formula & symmetry & system & theory & remark & result \\
\hline
AlAuSb4O12 & P2/m & neutral antimony vacancy defect (VSb) (site 1 of 2), supercell of 36 atoms & r2SCAN+SOC & - & density of states within about 0.4 eV of the Fermi energy 0.158 states/eV per atom \\
Au$_{3}$Ag & No. 164 & - & PBEsol & - & density of states within about 0.4 eV of the Fermi energy 0.274 states/eV per atom; largest normal-mode wavenumber at the simulation cell's Brillouin-zone center 183.0 cm^-1; mixing energy relative to Au and Ag in the P63/mmc structure -21.04 meV atom⁻¹ \\
HfSnTe3S & No. 6 & - & PBE+D3(BJ) & - & density of states within about 0.4 eV of the Fermi energy 0.328 states/eV per atom; formation energy referenced to the P2/m phases of HfSnS$_{4}$ and HfSnTe$_{4}$ -22.14 meV atom⁻¹ \\
Zr$_{3}$CN$_{2}$ & No. 139 & - & WC & - & density of states within about 0.4 eV of the Fermi energy 0.253 states/eV per atom \\
NbN & No. 164 & - & PBEsol & - & density of states within about 0.4 eV of the Fermi energy 0.313 states/eV per atom \\
PtTe & R-3m & - & PBE & - & density of states within about 0.4 eV of the Fermi energy 0.468 states/eV per atom \\
Co$_{3}$Fe & No. 123 & - & r2SCAN+rVV10 & - & density of states within about 0.4 eV of the Fermi energy 0.699 states/eV per atom; degree of spin polarisation around E$_{F}$ -64.44 %; highest spin moment of any atom 2.896 μ_B \\
HfTiGe2Si2 & F222 & W substituting for Hf, 25% W & PW91 & - & density of states within about 0.4 eV of the Fermi energy 0.323 states/eV per atom \\
WSiC2 & P3m1 & N substituting for C (next to 3 Si and 1 W), 1 in 16 & PBE & - & density of states within about 0.4 eV of the Fermi energy 0.328 states/eV per atom \\
delafossite CoPdO$_{2}$ & No. 166 & Cu incorporated on the Pd sublattice, doped with 14.3% copper & PBEsol & - & density of states within about 0.4 eV of the Fermi energy 0.344 states/eV per atom \\
Al$_{2}$CuO$_{4}$ spinel & - & - & r2SCAN & doubtful: the average over energy may be far from the value at the Fermi level itself, and can even change the other way & density of states within about 0.4 eV of the Fermi energy 0.413 states/eV per atom; degree of spin polarisation around E$_{F}$ -97.68 % \\
Mo$_{2}$WTa & No. 10 & Ti incorporated on the W sublattice, doped with 25% titanium & PBE & - & density of states within about 0.4 eV of the Fermi energy 0.587 states/eV per atom \\
PbPd$_{2}$Y$_{2}$ & No. 127 & neutral interstitial Pd, 30 atoms/cell & PBEsol & - & density of states within about 0.4 eV of the Fermi energy 0.528 states/eV per atom \\
Sn$_{3}$La$_{5}$ & No. 193 & neutral interstitial H, 32 atoms/cell & PBEsol & - & density of states within about 0.4 eV of the Fermi energy 1.064 states/eV per atom \\
Mo$_{6}$C$_{5}$ & No. 12 & - & PBEsol & - & density of states within about 0.4 eV of the Fermi energy 0.575 states/eV per atom \\
ordered Ga$_{0.5}$Al$_{1.5}$NAs & No. 160 & Si incorporated on the N sublattice (next to 3 Al and 1 Ga), 1 out of 8 & PBE & - & density of states within about 0.4 eV of the Fermi energy 0.136 states/eV per atom \\